In₂Ti₆O [Fm-3m, No. 225] | SCAN | volume 15.9 Å^3/atom
Sc₂In₃P₅ [R-3m, No. 166] | HSE06 | theoretical band-gap energy 0.00 eV